Calculations on Pb3ZnSTe2Se (Pm) (-1.2% axial strain in the [001] direction) with HSE06 hybrid DFT yield a maximum distance from S to its first-shell neighbors of 2.833 angstrom and an average Poisson strain of 0.344 %. Calculations on AgMnInS3 (P1) (-1% biaxial strain in the (001) plane) with DFT (PBEsol) yield a maximum distance from S to its first-shell neighbors of 2.511 angstrom and a lattice strain Δd/d0 of the (001) planes of 1.083 %. Calculations on Au3SF2 (Immm) with r²SCAN+D3(BJ) yield a maximum distance from S to its first-shell neighbors of 2.440 angstrom. With HSE06 hybrid DFT, we obtain for ordered CdS0.8Se0.2 (Cm) (+1.5% axial strain in the [010] direction) a maximum distance from S to its first-shell neighbors of 2.563 angstrom and an average Poisson strain of -0.529 %. With r2SCAN meta-GGA, we obtain for La4S2TeSeH4 (C2/m) (biaxially strained by -1.5% in the (010) plane) a maximum distance from S to its first-shell neighbors of 3.035 angstrom and a lattice strain Δd/d0 of the (010) planes of 0.871 %. Calculations on CuAg2C3N3S3 (Cm) (biaxially strained by +2.4% in the (001) plane) with r2SCAN meta-GGA yield a maximum distance from S to its first-shell neighbors of 1.660 angstrom and a lattice strain Δd/d0 of the (001) planes of -1.053 %. With r²SCAN+D3(BJ), we obtain for ordered InSe0.25S0.75 (Cm) (biaxially strained by +0.5% in the (100) plane) a maximum distance from S to its first-shell neighbors of 2.538 angstrom and a lattice strain Δd/d0 of the (100) planes of -0.379 %. Calculations on alpha-SnS (Pnma) (-2% biaxial strain in the (100) plane) with r2SCAN meta-GGA yield a maximum distance from S to its first-shell neighbors of 2.635 angstrom and a lattice strain Δd/d0 of the (100) planes of 1.399 %. With HSE06 hybrid DFT, we obtain for BeCu2SnSeS3 (P1) (P = 5 GPa) a maximum distance from S to its first-shell neighbors of 2.400 angstrom and a volumetric change of -5.735 %. Calculations on La3AuS6 (P-1) (biaxially strained by -2.4% in the (001) plane) with HSE06 hybrid DFT yield a maximum distance from S to its first-shell neighbors of 2.903 angstrom and a lattice strain Δd/d0 of the (001) planes of 3.095 %. With HSE06+D3, we obtain for ZrS2Br2 (C2/m) (biaxially strained by +1% in the (001) plane) a maximum distance from S to its first-shell neighbors of 2.038 angstrom and a lattice strain Δd/d0 of the (001) planes of -0.505 %. With r2SCAN meta-GGA, we obtain for KSnS3 (P-1) (biaxially strained by -3% in the (001) plane) a maximum distance from S to its first-shell neighbors of 2.560 angstrom and a lattice strain Δd/d0 of the (001) planes of 3.147 %. Calculations on ScBi2SbS6 (P1) (+2.4% axial strain in the [001] direction) with r2SCAN meta-GGA yield a maximum distance from S to its first-shell neighbors of 3.345 angstrom and an average Poisson strain of -0.636 %. With HSE06 hybrid DFT, we obtain for CuGa2AsS2 (I-4m2) (remark: doubtful: two programs disagree under PBEsol) a maximum distance from S to its first-shell neighbors of 2.340 angstrom. With r2SCAN meta-GGA, we obtain for ordered MgS0.25Te0.75 (Cm) (biaxially strained by +1% in the (001) plane) a maximum distance from S to its first-shell neighbors of 2.570 angstrom and a lattice strain Δd/d0 of the (001) planes of -1.180 %. Calculations on BaLaAgS3 (Cmcm) (+1.5% uniaxial strain along [001]) with HSE06 hybrid DFT yield a maximum distance from S to its first-shell neighbors of 3.138 angstrom and an average Poisson strain of -0.327 %. With r2SCAN meta-GGA, we obtain for Cu3PS4 (Pmn21) (-1% biaxial strain in the (010) plane) a maximum distance from S to its first-shell neighbors of 2.306 angstrom and a lattice strain Δd/d0 of the (010) planes of 0.890 %. Calculations on anhydrite (calcium sulphate) (-1.6% axial strain in the [100] direction) with r2SCAN meta-GGA yield a maximum distance from S to its first-shell neighbors of 1.479 angstrom and an average Poisson strain of 0.233 %. With r2SCAN meta-GGA, we obtain for Sc2S2Te (Immm) (biaxially strained by +3% in the (100) plane) a maximum distance from S to its first-shell neighbors of 2.654 angstrom and a lattice strain Δd/d0 of the (100) planes of -1.493 %. Calculations on ordered TiPtS1.5Se2.5 (Pm) (+1.5% axial strain in the [001] direction) with rVV10 yield a maximum distance from S to its first-shell neighbors of 2.452 angstrom and an average Poisson strain of -0.209 %. With HSE06+D3, we obtain for S (Cmme) (at 2 GPa) a maximum distance from S to its first-shell neighbors of 1.857 angstrom and a volumetric change of -15.42 %. With r2SCAN meta-GGA, we obtain for Pb2MgSSe2 (Imm2) (+1.5% uniaxial strain along [100]) a maximum distance from S to its first-shell neighbors of 3.107 angstrom and an average Poisson strain of -0.417 %. Calculations on Sc3Se2S2 (C2/m) (biaxially strained by +3% in the (001) plane) with r2SCAN meta-GGA yield a maximum distance from S to its first-shell neighbors of 2.684 angstrom and a lattice strain Δd/d0 of the (001) planes of -1.377 %. Calculations on chalcostibite copper antimony disulfide (Pnma) (biaxially strained by -1.2% in the (100) plane) with r2SCAN meta-GGA yield a maximum distance from S to its first-shell neighbors of 2.447 angstrom and a lattice strain Δd/d0 of the (100) planes of 0.548 %. With HSE06 hybrid DFT, we obtain for Cs3TaS2Se2 (Fmm2) (biaxially strained by -2% in the (001) plane) a maximum distance from S to its first-shell neighbors of 2.251 angstrom and a lattice strain Δd/d0 of the (001) planes of 1.216 %. Calculations on ordered Cd0.25Hg0.75S0.25Te0.75 (Amm2) with r2SCAN meta-GGA yield a maximum distance from S to its first-shell neighbors of 2.637 angstrom. Calculations on ordered Cd0.8Hg0.2S0.8Te0.2 (Imm2) (biaxially strained by -2% in the (001) plane) with HSE06 hybrid DFT yield a maximum distance from S to its first-shell neighbors of 2.568 angstrom and a lattice strain Δd/d0 of the (001) planes of 2.841 %. With rVV10, we obtain for Tl3Ga3SeS2Te3 (P1) (P = 1 GPa) a maximum distance from S to its first-shell neighbors of 2.284 angstrom and a volumetric change of -7.557 %. With HSE06 hybrid DFT, we obtain for ordered CuGaSe1.5S0.5 (C2) (P = 1 GPa) a maximum distance from S to its first-shell neighbors of 2.309 angstrom and a volumetric change of -1.403 %. Calculations on Fr2CuAgTiS4 (C222) (+2% axial strain in the [010] direction) with r2SCAN meta-GGA yield a maximum distance from S to its first-shell neighbors of 2.586 angstrom. With r²SCAN+D3(BJ), we obtain for SbS2 (C2/m) (biaxially strained by +0.5% in the (001) plane) a maximum distance from S to its first-shell neighbors of 2.726 angstrom and a lattice strain Δd/d0 of the (001) planes of -0.232 %. Calculations on Cd3ZnS3Te (Pm) (-1% biaxial strain in the (010) plane) with HSE06 hybrid DFT yield a maximum distance from S to its first-shell neighbors of 2.561 angstrom and a lattice strain Δd/d0 of the (010) planes of 1.003 %.